Relaxed structures from a DFT study of the reaction O-H* + Ga(NMe2)3 → O-Ga(NMe2)2* + HNMe2 (first ligand exchange) on hydroxylated α-Al2O3(0001), with 15.3 bridging OH per nm²

They can include metastable forms, forms that only their symmetry keeps from distorting, and reference structures, such as a clean host or a free molecule. Many lattices were held, and may come from another functional. Learned potentials proposed many of the starting structures, and made any amorphous part.

A slab (49 Al, 6 C, 1 Ga, 39 H, 3 N and 84 O atoms), relaxed in r2SCAN+rVV10 with the first 35 atoms held:
182
Lattice="12.5758 0 0 -6.2879 10.891 0 0 0 25" pbc="T T F"
Al 0.001 0 6
Al 8.085 1.556 6
Al 3.594 3.112 6
Al -0.897 4.668 6
Al 7.187 6.224 6
Al 2.696 7.78 6
Al -1.796 9.335 6
O 11.002 0.59 6.137
O 1.299 1.069 6.137
O 3.871 1.453 6.137
O 6.511 2.146 6.137
O 9.383 2.625 6.137
O -0.621 3.009 6.137
O 2.019 3.702 6.137
O 4.892 4.181 6.137
O 7.464 4.565 6.137
O -2.472 5.258 6.137
O 0.401 5.737 6.137
O 2.972 6.121 6.137
O 5.612 6.814 6.137
O -4.091 7.293 6.137
O -1.519 7.677 6.137
O 1.121 8.369 6.137
O 3.994 8.848 6.137
O 6.565 9.233 6.137
O -3.37 9.925 6.137
O -0.498 10.404 6.137
O 2.074 10.789 6.137
Al 5.391 1.038 7.002
Al 0.899 2.594 7.002
Al 8.984 4.149 7.002
Al 4.492 5.705 7.002
Al 0.001 7.261 7.002
Al -4.491 8.817 7.002
Al 3.594 10.373 7.002
Al 2.695 0.517 7.28
Al 10.78 2.074 7.279
Al 6.291 3.63 7.277
Al 1.796 5.189 7.277
Al -2.694 6.743 7.278
Al 5.391 8.298 7.279
Al 0.898 9.855 7.278
O 4.273 0.07 8.281
O 6.785 0.558 8.276
O 9.599 0.93 8.277
O -0.215 1.622 8.277
O 2.295 2.12 8.285
O 5.106 2.489 8.28
O 7.871 3.175 8.278
O 10.384 3.667 8.277
O 0.616 4.042 8.279
O 3.38 4.736 8.275
O 5.89 5.223 8.278
O 8.704 5.596 8.276
O -1.117 6.292 8.273
O 1.4 6.783 8.275
O 4.209 7.154 8.278
O 6.972 7.842 8.28
O -3.095 8.339 8.277
O -0.287 8.714 8.274
O 2.481 9.402 8.275
O 4.992 9.892 8.276
O -4.775 10.267 8.278
Al 0.002 0 9.146
Al 8.086 1.55 9.15
Al 3.596 3.118 9.141
Al -0.9 4.67 9.15
Al 7.194 6.217 9.149
Al 2.696 7.782 9.152
Al -1.8 9.336 9.154
Al 5.383 1.035 9.608
Al 0.903 2.596 9.607
Al 8.988 4.142 9.609
Al 4.495 5.706 9.599
Al -0.009 7.273 9.601
Al -4.491 8.811 9.611
Al 3.588 10.367 9.607
O 0.198 5.633 10.433
O 1.308 8.266 10.445
O 8.359 0.119 10.459
O 11.183 0.465 10.465
O 1.099 0.96 10.464
O 3.855 1.681 10.461
O 6.695 2.029 10.459
O 9.202 2.513 10.465
O -0.611 3.215 10.468
O 2.217 3.637 10.471
O 4.699 4.077 10.471
O 7.466 4.78 10.453
O -2.279 5.128 10.467
O 2.985 6.335 10.465
O 5.801 6.692 10.462
O 8.307 7.176 10.462
O -1.524 7.905 10.458
O 3.806 8.735 10.461
O 6.561 9.443 10.461
O -3.195 9.816 10.47
O -0.691 10.301 10.462
Al 2.676 0.526 11.41
Al 10.786 2.06 11.389
Al 6.3 3.615 11.381
Al 1.76 5.249 11.356
Al -2.674 6.727 11.388
Al 5.387 8.27 11.384
Al 0.894 9.851 11.386
Al 8.067 1.57 11.718
Al 3.593 3.109 11.691
Al -0.885 4.664 11.726
Al 7.182 6.226 11.713
Al 2.661 7.796 11.727
Al -1.829 9.365 11.723
Al 6.247 10.86 11.708
O 2.356 2.076 12.544
H 1.078 3.386 12.543
O 1.535 6.664 12.532
O 6.939 0.443 12.602
O 9.606 1.092 12.565
O 5.115 2.637 12.558
O 7.663 3.091 12.617
O -1.998 3.533 12.618
O 0.696 4.278 12.589
O 6.031 5.092 12.559
H 4.064 5.249 12.638
O 8.719 5.749 12.562
O -1.296 6.193 12.605
H -0.531 6.798 12.629
O 4.205 7.316 12.576
O 6.77 7.743 12.617
O -2.937 8.21 12.607
H 7.529 8.352 12.648
O -0.286 8.891 12.564
O 2.267 9.32 12.624
O 5.135 9.734 12.609
H 3.016 9.942 12.647
O -4.779 10.443 12.574
O -2.249 10.89 12.616
H 4.776 0.632 12.673
O -0.451 1.462 12.656
H 0.402 1.91 12.719
H 8.402 3.723 12.651
O 3.297 4.641 12.764
H 7.325 0.162 13.436
H 6.292 4.816 13.443
H -2.537 7.931 13.436
H 5.552 9.462 13.432
H 9.766 1.354 13.472
H 5.287 2.894 13.469
H -1.608 3.26 13.454
H 8.871 5.997 13.475
H 1.646 6.41 13.503
H 4.284 7.692 13.455
H -0.11 9.139 13.472
H -4.588 10.708 13.475
H 2.521 2.175 13.552
H 5.541 6.449 14.385
Ga 3.075 4.544 14.765
H -0.018 4.928 14.823
H 3.528 0.78 15.105
N 2.639 2.696 15.061
H 0.548 2.931 15.09
N 1.805 5.927 15.093
H 4.655 2.124 15.349
H 1.104 1.28 15.371
C 5.602 6.024 15.385
H -0.164 6.573 15.422
N 4.789 4.832 15.532
C 0.435 5.653 15.499
H 3.338 7.316 15.507
C 3.646 1.77 15.573
C 1.325 2.34 15.577
H 6.667 5.791 15.572
H 1.695 7.943 15.68
C 2.331 7.059 15.842
H 5.339 6.812 16.116
H 0.351 5.294 16.538
H 3.577 1.635 16.663
H 1.238 2.481 16.667
C 4.832 4.433 16.932
H 2.379 6.883 16.93
H 4.145 3.612 17.142
H 5.844 4.101 17.217
H 4.569 5.266 17.609

A slab (49 Al, 6 C, 1 Ga, 39 H, 3 N and 84 O atoms), relaxed in r2SCAN+rVV10 with the first 35 atoms held:
182
Lattice="12.5758 0 0 -6.2879 10.891 0 0 0 25" pbc="T T F"
Al 0.001 0 6
Al 8.085 1.556 6
Al 3.594 3.112 6
Al -0.897 4.668 6
Al 7.187 6.224 6
Al 2.696 7.78 6
Al -1.796 9.335 6
O 11.002 0.59 6.137
O 1.299 1.069 6.137
O 3.871 1.453 6.137
O 6.511 2.146 6.137
O 9.383 2.625 6.137
O -0.621 3.009 6.137
O 2.019 3.702 6.137
O 4.892 4.181 6.137
O 7.464 4.565 6.137
O -2.472 5.258 6.137
O 0.401 5.737 6.137
O 2.972 6.121 6.137
O 5.612 6.814 6.137
O -4.091 7.293 6.137
O -1.519 7.677 6.137
O 1.121 8.369 6.137
O 3.994 8.848 6.137
O 6.565 9.233 6.137
O -3.37 9.925 6.137
O -0.498 10.404 6.137
O 2.074 10.789 6.137
Al 5.391 1.038 7.002
Al 0.899 2.594 7.002
Al 8.984 4.149 7.002
Al 4.492 5.705 7.002
Al 0.001 7.261 7.002
Al -4.491 8.817 7.002
Al 3.594 10.373 7.002
Al 2.694 0.518 7.281
Al 10.78 2.073 7.278
Al 6.289 3.629 7.278
Al 1.799 5.188 7.277
Al -2.695 6.744 7.277
Al 5.391 8.298 7.28
Al 0.899 9.855 7.279
O 4.273 0.069 8.276
O 6.786 0.558 8.273
O 9.597 0.93 8.276
O -0.219 1.624 8.274
O 2.295 2.118 8.279
O 5.107 2.489 8.28
O 7.873 3.175 8.279
O 10.384 3.668 8.279
O 0.614 4.044 8.272
O 3.385 4.734 8.272
O 5.894 5.222 8.276
O 8.707 5.596 8.278
O -1.116 6.29 8.275
O 1.399 6.786 8.279
O 4.213 7.154 8.275
O 6.973 7.842 8.277
O -3.094 8.34 8.276
O -0.286 8.713 8.277
O 2.476 9.399 8.28
O 4.99 9.892 8.275
O -4.778 10.264 8.274
Al -0.001 0 9.145
Al 8.085 1.548 9.148
Al -0.896 4.666 9.139
Al 7.194 6.221 9.146
Al 3.597 3.117 9.155
Al 2.705 7.782 9.166
Al -1.805 9.342 9.151
Al 5.378 1.039 9.61
Al 0.909 2.584 9.6
Al 8.987 4.142 9.609
Al 4.502 5.698 9.596
Al -0.008 7.275 9.592
Al -4.493 8.823 9.614
Al 3.587 10.362 9.61
O 1.084 0.947 10.445
O 2.207 3.636 10.438
O 0.208 5.633 10.441
O 2.987 6.343 10.443
O 8.359 0.116 10.461
O 11.177 0.467 10.463
O 3.853 1.676 10.454
O 6.703 2.028 10.458
O 9.209 2.516 10.47
O -0.602 3.223 10.468
O 4.698 4.073 10.475
O 7.47 4.781 10.459
O -2.273 5.13 10.474
O 5.803 6.687 10.461
O 8.305 7.18 10.457
O -1.525 7.901 10.455
O 1.296 8.24 10.48
O 3.792 8.735 10.463
O 6.552 9.437 10.461
O -3.2 9.825 10.473
O -0.689 10.302 10.458
Al 1.801 5.243 11.308
Al 10.8 2.061 11.384
Al 6.286 3.616 11.373
Al -2.687 6.735 11.369
Al 5.372 8.272 11.381
Al 0.897 9.847 11.38
Al 2.648 0.571 11.458
Al 8.073 1.57 11.717
Al 3.544 3.059 11.73
Al -0.866 4.661 11.704
Al 7.178 6.236 11.709
Al -1.844 9.384 11.707
Al 6.242 10.855 11.706
Al 2.636 7.747 11.776
O 5.122 2.624 12.53
H 1.123 3.352 12.531
H -0.526 6.879 12.465
O 4.223 7.314 12.544
O 6.958 0.435 12.617
O 9.621 1.109 12.562
O -0.413 1.483 12.643
O 2.315 2.069 12.559
O 7.665 3.091 12.624
O -1.965 3.55 12.638
O 0.72 4.257 12.612
O 6.055 5.093 12.597
H 4.056 5.232 12.595
O 8.727 5.759 12.568
O -1.243 6.223 12.587
O 6.768 7.748 12.619
O -2.934 8.206 12.595
O -0.297 8.889 12.556
O 2.257 9.3 12.639
O 5.116 9.742 12.604
O -4.797 10.434 12.594
O -2.248 10.884 12.63
H 4.762 0.642 12.676
H 0.492 1.861 12.66
H 8.41 3.717 12.651
O 3.272 4.646 12.667
O 1.631 6.55 12.659
H 7.508 8.38 12.656
H 3.037 9.884 12.654
H 7.392 0.132 13.42
H -1.51 3.203 13.412
H 6.455 4.771 13.411
H -2.541 7.962 13.437
H -0.171 9.229 13.442
H 5.519 9.465 13.432
H -4.623 10.839 13.449
H 9.778 1.347 13.476
H 5.311 2.743 13.461
H 8.838 6.08 13.465
H 4.316 7.595 13.457
H 2.243 2.831 13.977
Ga 2.052 5.406 14.146
H -0.295 6.131 14.107
H 5.032 6.117 14.379
H 1.102 8.017 14.649
N 2.152 3.377 14.885
H 0.147 2.776 15.003
N 0.208 6.145 15.005
H 4.221 3.686 15.07
C 0.395 7.568 15.348
H -0.57 8.095 15.305
C 4.653 6.286 15.386
N 3.22 6.156 15.462
H 3.659 2.071 15.586
C 1.055 2.728 15.606
C 3.424 3.143 15.581
H -0.995 4.521 15.595
H 5 7.287 15.712
H 1.28 1.667 15.782
C -0.711 5.508 15.957
H 5.171 5.565 16.054
H -1.622 6.111 16.07
H 0.785 7.659 16.362
H 0.885 3.209 16.572
H 3.376 3.506 16.609
C 2.817 6.16 16.844
H -0.249 5.406 16.941
H 1.781 5.838 16.97
H 2.912 7.159 17.312
H 3.438 5.481 17.462

A slab (49 Al, 6 C, 1 Ga, 39 H, 3 N and 84 O atoms), relaxed in r2SCAN+rVV10 with the first 35 atoms held:
182
Lattice="12.5758 0 0 -6.2879 10.891 0 0 0 25" pbc="T T F"
Al 0.001 0 6
Al 8.085 1.556 6
Al 3.594 3.112 6
Al -0.897 4.668 6
Al 7.187 6.224 6
Al 2.696 7.78 6
Al -1.796 9.335 6
O 11.002 0.59 6.137
O 1.299 1.069 6.137
O 3.871 1.453 6.137
O 6.511 2.146 6.137
O 9.383 2.625 6.137
O -0.621 3.009 6.137
O 2.019 3.702 6.137
O 4.892 4.181 6.137
O 7.464 4.565 6.137
O -2.472 5.258 6.137
O 0.401 5.737 6.137
O 2.972 6.121 6.137
O 5.612 6.814 6.137
O -4.091 7.293 6.137
O -1.519 7.677 6.137
O 1.121 8.369 6.137
O 3.994 8.848 6.137
O 6.565 9.233 6.137
O -3.37 9.925 6.137
O -0.498 10.404 6.137
O 2.074 10.789 6.137
Al 5.391 1.038 7.002
Al 0.899 2.594 7.002
Al 8.984 4.149 7.002
Al 4.492 5.705 7.002
Al 0.001 7.261 7.002
Al -4.491 8.817 7.002
Al 3.594 10.373 7.002
Al 2.696 0.519 7.28
Al 10.781 2.075 7.279
Al 6.289 3.631 7.279
Al 1.798 5.186 7.278
Al -2.695 6.742 7.278
Al 5.392 8.3 7.279
Al 0.899 9.856 7.277
O 4.279 0.065 8.281
O 6.789 0.557 8.279
O 9.6 0.933 8.278
O -0.212 1.624 8.28
O 2.298 2.115 8.275
O 5.109 2.486 8.277
O 7.869 3.176 8.279
O 10.38 3.67 8.275
O 0.616 4.048 8.28
O 3.377 4.734 8.28
O 5.888 5.226 8.274
O 8.699 5.599 8.276
O -1.113 6.289 8.278
O 1.396 6.784 8.271
O 4.206 7.152 8.276
O 6.97 7.848 8.276
O -3.094 8.338 8.276
O -0.283 8.711 8.28
O 2.479 9.404 8.274
O 4.995 9.899 8.274
O -4.771 10.268 8.278
Al 3.598 3.107 9.15
Al 7.184 6.223 9.147
Al 2.693 7.781 9.132
Al 0.007 0.001 9.156
Al 8.088 1.555 9.153
Al -0.901 4.665 9.151
Al -1.8 9.332 9.153
Al 5.391 1.033 9.611
Al 0.898 2.592 9.608
Al 8.978 4.148 9.607
Al 4.486 5.708 9.608
Al -0.005 7.268 9.596
Al -4.493 8.822 9.608
Al 3.603 10.381 9.603
O 3.829 8.745 10.434
O 8.368 0.123 10.458
O 11.194 0.485 10.468
O 1.121 0.967 10.466
O 3.878 1.678 10.465
O 6.697 2.029 10.467
O 9.197 2.521 10.467
O -0.62 3.242 10.455
O 2.208 3.586 10.459
O 4.706 4.077 10.46
O 7.458 4.786 10.456
O -2.286 5.142 10.461
O 0.213 5.66 10.476
O 2.945 6.342 10.458
O 5.799 6.703 10.455
O 8.289 7.185 10.452
O -1.53 7.887 10.458
O 1.319 8.255 10.462
O 6.572 9.463 10.465
O -3.177 9.812 10.464
O -0.676 10.284 10.469
Al 2.712 0.517 11.392
Al 10.786 2.082 11.388
Al 6.291 3.626 11.384
Al 1.788 5.164 11.378
Al -2.729 6.726 11.367
Al 5.411 8.303 11.41
Al 0.916 9.852 11.38
Al -0.01 0.03 11.728
Al 8.064 1.57 11.724
Al 3.573 3.149 11.721
Al -0.905 4.694 11.725
Al 7.145 6.243 11.715
Al 2.762 7.818 11.673
Al -1.797 9.339 11.722
O 4.249 7.326 12.511
O -0.24 8.797 12.546
O 6.927 0.424 12.586
O 9.607 1.106 12.572
O -0.413 1.559 12.624
O 2.463 2.009 12.609
H 0.336 2.183 12.648
O 5.108 2.667 12.572
O 7.656 3.089 12.629
O -2.033 3.562 12.611
O 0.634 4.286 12.558
O 3.169 4.707 12.593
O 6.032 5.106 12.599
H 3.919 5.332 12.575
O 8.679 5.754 12.553
O -1.396 6.197 12.641
H 0.794 7.38 12.558
O 6.786 7.771 12.622
O -2.956 8.225 12.583
H 7.55 8.375 12.63
O 2.306 9.326 12.592
O 5.146 9.792 12.598
H 3.049 9.957 12.623
O -4.754 10.449 12.571
O -2.198 10.859 12.629
H 4.85 0.578 12.652
H 8.408 3.708 12.651
O 1.574 6.798 12.723
H -0.805 6.96 12.661
H 2.855 1.733 13.442
H -1.618 3.283 13.433
H 6.424 4.838 13.434
H 5.465 9.468 13.445
H 7.233 0.138 13.451
H 9.766 1.386 13.474
H 5.293 2.932 13.474
H 0.82 4.558 13.509
H 8.866 6.005 13.458
H 4.164 7.347 13.504
H -2.671 7.995 13.47
H -0.003 8.783 13.529
H -4.601 10.712 13.479
Ga 1.708 6.798 14.738
H 4.298 5.184 14.886
H 2.852 3.97 15.034
H -1.04 5.316 14.966
H 1.827 9.868 15.046
N 1.043 5.032 15.1
N 3.564 7.141 15.093
H -1.333 7.174 15.125
N 0.47 8.265 15.068
H 3.608 9.246 15.161
H 5.474 6.368 15.449
H 1.45 3.022 15.507
H -0.532 3.733 15.547
C 4.424 6.05 15.535
C 1.935 4.003 15.619
C -0.308 4.811 15.598
H -1.468 8.877 15.59
C 0.976 9.514 15.627
H 0.186 10.28 15.574
C -0.832 7.98 15.663
C 3.983 8.388 15.72
H 5.081 8.444 15.701
H -0.466 5.115 16.646
H 4.258 5.738 16.579
H 2.19 4.122 16.685
H -0.789 7.702 16.729
H 1.28 9.444 16.684
H 3.677 8.496 16.774

A slab (49 Al, 6 C, 1 Ga, 39 H, 3 N and 84 O atoms), relaxed in r2SCAN+rVV10 with the first 35 atoms held:
182
Lattice="12.5758 0 0 -6.2879 10.891 0 0 0 25" pbc="T T F"
Al 0.001 0 6
Al 8.085 1.556 6
Al 3.594 3.112 6
Al -0.897 4.668 6
Al 7.187 6.224 6
Al 2.696 7.78 6
Al -1.796 9.335 6
O 11.002 0.59 6.137
O 1.299 1.069 6.137
O 3.871 1.453 6.137
O 6.511 2.146 6.137
O 9.383 2.625 6.137
O -0.621 3.009 6.137
O 2.019 3.702 6.137
O 4.892 4.181 6.137
O 7.464 4.565 6.137
O -2.472 5.258 6.137
O 0.401 5.737 6.137
O 2.972 6.121 6.137
O 5.612 6.814 6.137
O -4.091 7.293 6.137
O -1.519 7.677 6.137
O 1.121 8.369 6.137
O 3.994 8.848 6.137
O 6.565 9.233 6.137
O -3.37 9.925 6.137
O -0.498 10.404 6.137
O 2.074 10.789 6.137
Al 5.391 1.038 7.002
Al 0.899 2.594 7.002
Al 8.984 4.149 7.002
Al 4.492 5.705 7.002
Al 0.001 7.261 7.002
Al -4.491 8.817 7.002
Al 3.594 10.373 7.002
Al 2.696 0.519 7.28
Al 10.781 2.075 7.279
Al 6.288 3.631 7.279
Al 1.797 5.186 7.278
Al -2.695 6.742 7.278
Al 5.392 8.3 7.279
Al 0.899 9.856 7.277
O 4.279 0.066 8.281
O 6.789 0.557 8.279
O 9.6 0.933 8.278
O -0.213 1.624 8.28
O 2.298 2.115 8.275
O 5.109 2.486 8.277
O 7.869 3.176 8.28
O 10.379 3.67 8.275
O 0.616 4.048 8.28
O 3.377 4.734 8.28
O 5.887 5.226 8.274
O 8.699 5.598 8.276
O -1.113 6.289 8.278
O 1.395 6.785 8.271
O 4.205 7.153 8.276
O 6.97 7.848 8.276
O -3.094 8.337 8.275
O -0.283 8.711 8.28
O 2.479 9.404 8.275
O 4.995 9.899 8.274
O -4.771 10.268 8.277
Al 3.598 3.107 9.15
Al 7.183 6.223 9.148
Al 2.693 7.781 9.133
Al 0.008 0 9.155
Al 8.088 1.555 9.153
Al -0.902 4.665 9.151
Al -1.801 9.333 9.152
Al 5.391 1.033 9.611
Al 0.898 2.593 9.608
Al 8.977 4.147 9.608
Al 4.486 5.708 9.609
Al -0.004 7.268 9.596
Al -4.493 8.822 9.608
Al 3.603 10.381 9.604
O 3.829 8.745 10.437
O 8.368 0.123 10.459
O 11.194 0.486 10.466
O 1.122 0.966 10.464
O 3.877 1.678 10.463
O 6.698 2.028 10.467
O 9.197 2.52 10.467
O -0.62 3.242 10.455
O 2.208 3.586 10.459
O 4.706 4.076 10.461
O 7.457 4.785 10.458
O -2.287 5.141 10.46
O 0.213 5.66 10.476
O 2.944 6.343 10.459
O 5.799 6.703 10.455
O 8.289 7.183 10.452
O -1.53 7.887 10.458
O 1.318 8.255 10.463
O 6.572 9.463 10.463
O -3.176 9.812 10.462
O -0.676 10.285 10.469
Al 2.712 0.517 11.391
Al 10.786 2.082 11.388
Al 6.291 3.626 11.386
Al 1.788 5.165 11.379
Al -2.729 6.725 11.367
Al 5.413 8.303 11.41
Al 0.915 9.853 11.378
Al -0.009 0.03 11.726
Al 8.064 1.57 11.726
Al 3.574 3.149 11.72
Al -0.906 4.693 11.724
Al 7.144 6.242 11.716
Al 2.761 7.819 11.676
Al -1.797 9.338 11.721
O 4.249 7.325 12.511
O -0.239 8.798 12.547
O 6.929 0.423 12.592
O 9.608 1.105 12.572
O -0.412 1.559 12.622
O 2.461 2.009 12.605
H 0.337 2.183 12.646
O 5.109 2.664 12.568
O 7.655 3.09 12.629
O -2.033 3.561 12.612
O 0.631 4.289 12.561
O 3.17 4.708 12.59
O 6.027 5.108 12.601
H 3.924 5.327 12.582
O 8.679 5.753 12.554
O -1.396 6.195 12.64
H 0.794 7.387 12.562
O 6.786 7.771 12.622
O -2.958 8.225 12.579
H 7.549 8.375 12.629
O 2.304 9.329 12.593
O 5.146 9.794 12.591
H 3.046 9.963 12.615
O -4.754 10.449 12.567
O -2.198 10.858 12.629
H 4.849 0.577 12.653
H 8.405 3.711 12.654
O 1.572 6.802 12.727
H -0.802 6.955 12.654
H 7.249 0.126 13.448
H 2.839 1.737 13.446
H -1.616 3.281 13.433
H 6.408 4.844 13.442
H 5.454 9.476 13.444
H 9.768 1.384 13.475
H 5.303 2.907 13.474
H 0.8 4.567 13.512
H 8.866 6 13.46
H 4.178 7.3 13.503
H -2.678 8.001 13.47
H 0.002 8.798 13.529
H -4.596 10.7 13.478
Ga 1.7 6.8 14.739
H 2.873 3.976 14.834
H 3.552 9.274 14.843
H -1.36 7.137 14.921
N 1.078 5.021 15.105
N 3.544 7.187 15.106
N 0.427 8.239 15.074
H -1.009 5.308 15.203
H 4.25 5.214 15.32
H 1.777 9.84 15.293
H 1.523 2.998 15.397
C 2.015 3.977 15.505
C -0.916 7.915 15.544
C 3.958 8.521 15.52
H 5.057 8.586 15.465
H -1.551 8.813 15.47
H -0.445 3.712 15.687
C -0.214 4.787 15.737
H 5.426 6.476 15.682
H 0.101 10.205 15.725
C 4.367 6.193 15.782
C 0.887 9.435 15.771
H 2.359 4.058 16.549
H -0.956 7.578 16.593
H 3.679 8.782 16.554
H -0.259 5.069 16.802
H 1.112 9.273 16.838
H 4.157 6.096 16.861

A slab (49 Al, 6 C, 1 Ga, 39 H, 3 N and 84 O atoms), relaxed in r2SCAN+rVV10 with the first 35 atoms held:
182
Lattice="12.5758 0 0 -6.2879 10.891 0 0 0 25" pbc="T T F"
Al 0.001 0 6
Al 8.085 1.556 6
Al 3.594 3.112 6
Al -0.897 4.668 6
Al 7.187 6.224 6
Al 2.696 7.78 6
Al -1.796 9.335 6
O 11.002 0.59 6.137
O 1.299 1.069 6.137
O 3.871 1.453 6.137
O 6.511 2.146 6.137
O 9.383 2.625 6.137
O -0.621 3.009 6.137
O 2.019 3.702 6.137
O 4.892 4.181 6.137
O 7.464 4.565 6.137
O -2.472 5.258 6.137
O 0.401 5.737 6.137
O 2.972 6.121 6.137
O 5.612 6.814 6.137
O -4.091 7.293 6.137
O -1.519 7.677 6.137
O 1.121 8.369 6.137
O 3.994 8.848 6.137
O 6.565 9.233 6.137
O -3.37 9.925 6.137
O -0.498 10.404 6.137
O 2.074 10.789 6.137
Al 5.391 1.038 7.002
Al 0.899 2.594 7.002
Al 8.984 4.149 7.002
Al 4.492 5.705 7.002
Al 0.001 7.261 7.002
Al -4.491 8.817 7.002
Al 3.594 10.373 7.002
Al 2.695 0.517 7.28
Al 10.78 2.074 7.279
Al 6.291 3.63 7.277
Al 1.796 5.189 7.277
Al -2.694 6.743 7.278
Al 5.391 8.298 7.279
Al 0.898 9.855 7.278
O 4.273 0.07 8.281
O 6.785 0.558 8.275
O 9.599 0.93 8.277
O -0.214 1.622 8.277
O 2.295 2.12 8.285
O 5.106 2.489 8.28
O 7.871 3.174 8.277
O 10.384 3.667 8.277
O 0.617 4.042 8.279
O 3.38 4.736 8.275
O 5.89 5.224 8.277
O 8.704 5.596 8.275
O -1.116 6.292 8.273
O 1.401 6.783 8.275
O 4.209 7.154 8.278
O 6.972 7.842 8.279
O -3.095 8.34 8.277
O -0.287 8.713 8.275
O 2.481 9.402 8.275
O 4.992 9.892 8.276
O -4.775 10.267 8.277
Al 0.002 0 9.146
Al 8.086 1.55 9.15
Al 3.597 3.118 9.142
Al -0.899 4.67 9.15
Al 7.194 6.218 9.149
Al 2.696 7.782 9.151
Al -1.8 9.336 9.155
Al 5.383 1.035 9.608
Al 0.904 2.596 9.607
Al 8.988 4.143 9.608
Al 4.495 5.706 9.6
Al -0.009 7.273 9.601
Al -4.49 8.811 9.611
Al 3.588 10.367 9.606
O 0.198 5.633 10.435
O 1.308 8.265 10.446
O 8.359 0.118 10.458
O 11.183 0.465 10.464
O 1.099 0.96 10.464
O 3.856 1.681 10.462
O 6.695 2.029 10.459
O 9.203 2.512 10.464
O -0.611 3.215 10.468
O 2.217 3.637 10.473
O 4.699 4.076 10.471
O 7.466 4.78 10.451
O -2.279 5.128 10.466
O 2.985 6.334 10.467
O 5.8 6.692 10.462
O 8.306 7.176 10.462
O -1.524 7.905 10.458
O 3.806 8.735 10.461
O 6.56 9.443 10.461
O -3.195 9.816 10.469
O -0.691 10.3 10.462
Al 2.676 0.526 11.41
Al 10.786 2.06 11.387
Al 6.3 3.614 11.381
Al 1.761 5.248 11.359
Al -2.674 6.728 11.388
Al 5.387 8.27 11.385
Al 0.894 9.851 11.385
Al 8.068 1.57 11.718
Al 3.594 3.109 11.693
Al -0.886 4.664 11.725
Al 7.182 6.225 11.713
Al 2.662 7.796 11.726
Al -1.829 9.365 11.723
Al 6.247 10.86 11.707
O 2.354 2.075 12.543
H 1.077 3.388 12.547
O 1.539 6.664 12.539
O 4.039 -0.001 12.616
O 6.939 0.442 12.601
O 9.607 1.091 12.564
O 5.115 2.638 12.563
O 7.664 3.09 12.616
O -1.998 3.532 12.618
O 0.694 4.279 12.59
O 6.03 5.091 12.554
H 4.064 5.244 12.643
O 8.72 5.748 12.56
O -1.297 6.193 12.605
H -0.532 6.798 12.633
O 4.204 7.319 12.58
O 6.771 7.742 12.617
O -2.939 8.211 12.606
H 7.531 8.35 12.647
O -0.286 8.89 12.564
O 2.267 9.32 12.625
O 5.136 9.734 12.611
H 3.015 9.943 12.647
O -4.78 10.443 12.574
H 4.775 0.634 12.676
O -0.452 1.463 12.655
H 0.401 1.912 12.718
H 8.403 3.723 12.651
O 3.297 4.635 12.771
H 7.326 0.162 13.436
H 6.281 4.814 13.442
H -2.549 7.932 13.44
H 5.56 9.462 13.43
H 9.77 1.355 13.471
H 2.509 2.175 13.549
H 5.282 2.917 13.47
H -1.604 3.258 13.451
H 8.877 5.986 13.474
H 1.684 6.414 13.503
H 4.269 7.714 13.452
H -0.113 9.142 13.472
H -4.589 10.709 13.475
H 5.519 6.454 14.39
Ga 3.1 4.529 14.787
H 0.016 4.999 14.793
H 3.402 0.736 15.115
N 2.613 2.693 15.069
H 0.533 3.012 15.095
N 1.864 5.94 15.11
H 1.02 1.331 15.321
H 4.601 2.017 15.318
C 5.64 5.984 15.364
H -0.091 6.652 15.377
N 4.842 4.779 15.502
C 0.474 5.712 15.477
H 6.715 5.751 15.478
C 3.58 1.722 15.571
C 1.282 2.373 15.565
H 3.433 7.269 15.581
H 1.812 7.97 15.657
C 2.4 7.063 15.865
H 5.416 6.733 16.146
H 0.349 5.364 16.516
H 3.526 1.597 16.664
H 1.194 2.48 16.658
C 4.961 4.326 16.881
H 2.383 6.903 16.957
H 4.292 3.493 17.096
H 5.989 3.993 17.098
H 4.73 5.13 17.603
